Calculated properties

[r2SCAN] Pd1 Rh1 Te3 in Cmc21, No. 36: formation enthalpy = -0.4 eV/atom
[r2SCAN+U] O4 U1 Yb1 in R-3m, No. 166: formation enthalpy = -3.6 eV/atom
[r2SCAN] Ag1 Ba2 O6 Pt1 in I4/m, No. 87: formation enthalpy = -1.5 eV/atom
[r2SCAN+rVV10] Se2 Sn1 Sr1 in P4/mmm, No. 123: formation enthalpy = -1.4 eV/atom
[r2SCAN] K2HfTe3O12 in R-3m: formation enthalpy = -1.8 eV/atom
[r2SCAN+rVV10] C12H14N2NiO8 in P-1, No. 2: formation enthalpy = -0.6 eV/atom
[r2SCAN] Cr1 Ni1 Pd14 in Amm2, No. 38: formation enthalpy = 0.0 eV/atom
[r2SCAN] Ir2 Si2 Zr1 in I4/mmm, No. 139: formation enthalpy = -1.0 eV/atom
[r2SCAN] Ca2RhIrSn4 in Amm2: formation enthalpy = -0.7 eV/atom
[r2SCAN] Ni9 Y1 Zn2 in R-3m, No. 166: formation enthalpy = -0.1 eV/atom
[r2SCAN+rVV10] As6 Ba3 Hf1 Th2 in C2/m, No. 12: formation enthalpy = -1.5 eV/atom
[r2SCAN] Ba9 Ge3 N2 in P-3m1, No. 164: formation enthalpy = -0.6 eV/atom
[r2SCAN] Cs1 Ir1 O12 P4 in P21, No. 4: formation enthalpy = -2.1 eV/atom
[r2SCAN] SrAg10In2 in Fmmm: formation enthalpy = -0.1 eV/atom
[r2SCAN+rVV10] BaSrNI in R-3m: formation enthalpy = -1.3 eV/atom
[r2SCAN] Ag2 In3 Y3 in P-62m, No. 189: formation enthalpy = -0.5 eV/atom
[r2SCAN] Ni1 V1 in P4/mmm, No. 123: formation enthalpy = -0.2 eV/atom
[r2SCAN] CaZrO3 in I4/mcm: formation enthalpy = -3.5 eV/atom [experiment: CaZrO3 (perovskite, Pnma): formation enthalpy -1766.9 kJ/mol (298.15 K)]
[r2SCAN+U] F5 Fe1 Y1 in C2/c, No. 15: formation enthalpy = -3.6 eV/atom
[r2SCAN] Sr3Mg3Sn8 in Immm: formation enthalpy = -0.3 eV/atom
[r2SCAN] Mg4Ni3Cu in P4/mmm: formation enthalpy = -0.1 eV/atom
[r2SCAN] Ag1 Ba4 Cu3 in Pmm2, No. 25: formation enthalpy = 0.0 eV/atom
[r2SCAN+rVV10] O4 P1 Sr1 Tl1 in P21/m, No. 11: formation enthalpy = -2.6 eV/atom
[r2SCAN+rVV10] Br7 Cs2 In1 Sn2 in I4/mmm, No. 139: formation enthalpy = -1.2 eV/atom
[r2SCAN+rVV10] CsTlRe2O8 in P-3m1: formation enthalpy = -1.8 eV/atom
[r2SCAN+U+rVV10] Cl8 Co2 Tl3 in C2/m, No. 12: formation enthalpy = -1.0 eV/atom
[r2SCAN] BiHP4O12 in P-1: formation enthalpy = -2.1 eV/atom
[r2SCAN] Bi3 Li2 S6 Tl1 in C2/m, No. 12: formation enthalpy = -0.7 eV/atom
[r2SCAN] Au1 Pd3 Pt1 in P21/c, No. 14: formation enthalpy = 0.0 eV/atom
[r2SCAN] Ba1 Li1 S3 Sm1 in Pnma, No. 62: formation enthalpy = -2.2 eV/atom
[r2SCAN+rVV10] Gd1 K1 Se4 Si1 in P21, No. 4: formation enthalpy = -1.4 eV/atom
[r2SCAN] Nb6FeNi in Pm-3: formation enthalpy = 0.0 eV/atom